Crystal  System  Functional  Remark  0 K dissociation energy [eV]
reaction CH$_2$FCF$_3$⁺(g) → CF$_3$⁺(g) + CH$_2$F(g)  parent molecule: 1,1,1,2-tetrafluoroethane  ωB97M-V//ωB97X-D3(BJ)  not checked against measurements  1.19